* platinum (Pt), +2.25% biaxial strain in the (111) plane: r2SCAN+SOC resistivity times mean free path, ρλ (in the basal plane) 4.972 10⁻¹⁶ Ω m², resistivity times mean free path, ρλ (along c) 3.779 10⁻¹⁶ Ω m², energy relative to the unstrained cell 13.07 meV/atom, mean in-plane stress, positive in tension 6.018 GPa
* Cu3Sn in I4/mmm: GGA-PBEsol resistivity times mean free path, ρλ (in the basal plane) 8.966 10⁻¹⁶ Ω m², resistivity times mean free path, ρλ (along c) 9.567 10⁻¹⁶ Ω m²
* LaZr2Ni in P4/mmm: r²SCAN resistivity times mean free path, ρλ (in the basal plane) 13.78 10⁻¹⁶ Ω m², resistivity times mean free path, ρλ (along c) 11.60 10⁻¹⁶ Ω m²
* tetragonal Cu2SrSiAs in I4mm: GGA-PBEsol resistivity times mean free path, ρλ (in the basal plane) 17.29 10⁻¹⁶ Ω m², resistivity times mean free path, ρλ (along c) 21.13 10⁻¹⁶ Ω m², Poisson's ratio (Hill average) 0.234, longitudinal speed of sound in a polycrystal 5.179 km/s, transverse speed of sound in a polycrystal 3.051 km/s, elastic Debye temperature 388.7 K
* tetragonal PdMoTa4 in P4/mmm: GGA-PBEsol resistivity times mean free path, ρλ (in the basal plane) 9.323 10⁻¹⁶ Ω m², resistivity times mean free path, ρλ (along c) 11.16 10⁻¹⁶ Ω m², Poisson's ratio (Hill average) 0.367, longitudinal speed of sound in a polycrystal 4.534 km/s, transverse speed of sound in a polycrystal 2.075 km/s, elastic Debye temperature 272.1 K
* tetragonal Cu2Pd in I4/mmm: GGA-PBEsol resistivity times mean free path, ρλ (in the basal plane) 10.45 10⁻¹⁶ Ω m², resistivity times mean free path, ρλ (along c) 8.877 10⁻¹⁶ Ω m²
* NbZrAg in I4mm, on the lattice of HfZrAg: GGA-PBEsol resistivity times mean free path, ρλ (in the basal plane) 8.344 10⁻¹⁶ Ω m², resistivity times mean free path, ρλ (along c) 11.15 10⁻¹⁶ Ω m²
* InGa2 in I4/mmm, on the lattice of InSn2: GGA-PBEsol (remark: doubtful: it relaxed to a cell whose proportions differ from the given one's by over 8%) resistivity times mean free path, ρλ (in the basal plane) 7.653 10⁻¹⁶ Ω m², resistivity times mean free path, ρλ (along c) 11.18 10⁻¹⁶ Ω m²
* TaPt2Ni in I-4m2: r²SCAN resistivity times mean free path, ρλ (in the basal plane) 16.68 10⁻¹⁶ Ω m², resistivity times mean free path, ρλ (along c) 13.62 10⁻¹⁶ Ω m²
* tetragonal PtAg3 in I4/mmm: r²SCAN resistivity times mean free path, ρλ (in the basal plane) 11.87 10⁻¹⁶ Ω m², resistivity times mean free path, ρλ (along c) 11.80 10⁻¹⁶ Ω m²
* TiWCu in P4/nmm: GGA-PBEsol resistivity times mean free path, ρλ (in the basal plane) 9.694 10⁻¹⁶ Ω m², resistivity times mean free path, ρλ (along c) 17.35 10⁻¹⁶ Ω m², Poisson's ratio (Hill average) 0.301, longitudinal speed of sound in a polycrystal 5.279 km/s, transverse speed of sound in a polycrystal 2.817 km/s, elastic Debye temperature 385.9 K
* tetragonal Ta2SiP in P4mm: r²SCAN resistivity times mean free path, ρλ (in the basal plane) 10.59 10⁻¹⁶ Ω m², resistivity times mean free path, ρλ (along c) 31.96 10⁻¹⁶ Ω m²